| formula | system | functional | remark | electric quadrupole coupling constant C_Q of the O-17 nucleus [MHz] | asymmetry parameter of the nuclear quadrupole interaction |
|---|---|---|---|---|---|
| amorphous InGaZnO4 (cooled at 3 K/ps) | O atom (bonded to 1 In, 1 Ga and 1 Zn; to 2 Ga and 1 Zn without the defect; 1.90 Å from the defect) at an O vacancy (charge +2; the missing O was bonded to 1 In, 1 Ga and 2 Zn; nearest metals Zn at 2.1 Å, In at 2.2 Å, Zn at 2.3 Å, Ga at 2.6 Å and Ga at 3.6 Å) | DFT-r2SCAN | such values missed their lab check; a learned potential made the glass; includes a lasting rearrangement of the glass | 5.94 | 0.37 |